BaIn2O4 (space group R-3m), +1.8% shear strain between [1-100] and [11-20] by rev-vdW-DF2 -> average electron effective mass 0.37 m_0
CO2 (space group Pa-3), at 1 GPa by DFT-PBEsol -> average electron effective mass 0.74 m_0